Calculated properties

Np4AsP3 in Im-3m was studied in PBEsol (remark: doubtful: the cell and its end members may not have kept one structure), where its mixing energy relative to NpAs and NpP in the Pm-3m structure equals 12.96 meV atom⁻¹.